Simulation summary

PBEsol predicts that PdKCsF6 in No. 216 has a crystallographic density Dx of 3.977 g cm⁻³, an average nearest-neighbor distance of 2.182 Å, a cell length a of 8.686 Å and a ⟨dNN⟩ (Pd site, 6-fold coordination) of 1.925 Å.

PBEsol gives In2GaSb3 in No. 9 a crystallographic density Dx of 5.659 g cm⁻³, an average nearest-neighbor distance of 2.708 Å, a cell length a of 7.812 Å, a b of 13.56 Å, a lattice parameter c of 7.805 Å and an angle β between the conventional lattice vectors a and c of 109.3 deg.